When La2NiSi3 (P-6m2) is calculated with PBE, the density of states within about 0.2 eV of the Fermi level is 0.730 states/eV per atom.
We ran PBEsol on In3Cu5O4 (P2) (remark: doubtful) and found that its density of states within about 0.4 eV of the Fermi level is 0.188 states/eV per atom.